First-principles data

r2SCAN+rVV10 gives a two-dimensional structure of CrSCl [Pmmn] (1 layer) an ionisation energy of 6.89 eV.
r2SCAN+rVV10 predicts that TlMoOCl₄ [C2] has a volume per atom of 23.5 Å3/atom.
r²SCAN gives Ce_{La} (site 2 of 2) in NbLa₂NaO₆ [R3] (1 in 6) a net spin magnetization integrated over the cell of 1 μ_B and a largest on-site spin moment of 0.934 μ_B.
HSE06 predicts that a neutral Pt-on-Zn antisite in Hf3PtCu2Zn3 [P31m] (27-atom cell) has an electronic DOS in a window of about ±0.4 eV centered on the Fermi energy of 0.543 states/eV per atom.
PBEsol gives MnCo2Ni4Pt [Fmm2] a formation energy from the elements of -0.04 eV atom⁻¹.
HSE06 gives the (100) surface plane of CoRhP [P4/nmm] (14.0 Å film) an electronic DOS in a window of about ±0.2 eV centered on the Fermi energy of 0.485 states/eV per atom.
HSE06 gives Mg_{Cd} (site 4 of 6) in HgCd₆Se₇ [R3m] (1 in 18) a unit-cell parameter a of 4.343 Å, a unit-cell edge length c of 74.39 Å, an average of the 4 shortest interatomic distances from the doping site of 2.591 Å and a change in cell volume per atom of -0.447 %.
r²SCAN gives a slab model of the (110) surface of Co₂NbMg (about 11 Å thick, with Ag for the outermost Mg) a calculated energy gap of 0.00 eV.
r2SCAN+rVV10 gives a two-dimensional structure of Ta₃Te₂ [I4/mmm] (2 layers) a work function Φ of 3.75 eV.
HSE06+D3(BJ) predicts that V_{S}× (site 6 of 10) in Nb₂ZrHf₂S₁₀ [P3m1] (45-atom cell, from the pure elements) (remark: doubtful: it includes the strain energy of another functional's geometry) has an energy of formation of 4.28 eV.
HSE06 predicts that Tl₃Na₂Br₅ [C2/m] has a shortest interatomic contact of 2.998 Å.
HSE06 gives V_{Te}× in La₄SbAs₂Te [P2/m] (32-atom cell) an electronic DOS in a window of about ±0.4 eV centered on the Fermi energy of 0.343 states/eV per atom.
HSE12s gives B substituting for C (next to 3 Hf and 3 Nb) in Hf2Nb2Ti3C7 [R-3m] (14.3% B) an electronic DOS in a window of about ±0.4 eV centered on the Fermi energy of 0.179 states/eV per atom.
SOGGA gives V_{Ag}× (next to 5 Ag and 7 Pd) in Ag₅Pd₇ [Pmm2] (36-atom cell) an electronic DOS in a window of about ±0.4 eV centered on the Fermi energy of 0.949 states/eV per atom.
PBEsol gives a slab model of the (11-20) surface of Zr₄CSb₂As (about 7 Å thick, with Sn for the outermost Sb) an electronic DOS in a window of about ±0.2 eV centered on the Fermi energy of 0.812 states/eV per atom.
HSE06 predicts that a neutral Si vacancy (site 1 of 3) in SnGe12Si3 [Pm] (32-atom cell, from the pure elements) has an energy of formation of 2.73 eV.